Computed values

rutile tin dioxide (No. 136), substitutional F on the O site paired with substitutional Zn on the Sn site (F_O–Zn_Sn), charge 0, spin 1/2, about Cs symmetry, nucleus: Sn with 6 O at 2.01 to 2.14 Å, 2.14 Å from the atom with the most spin
functional: r²SCAN on HSE06 geometries
net spin on the atom (in its Voronoi cell): -0.007 electrons

abstraction reaction CrO2Cl2 + CH3 → CrO2Cl + CH3Cl in the gas phase
functional: PW6B95-D3(BJ)//ωB97X-D3(BJ)
remark: the same calculation in ωB97M-V missed its lab check on transition metals' reaction enthalpies
reaction enthalpy at 298 K: -81.2 kJ/mol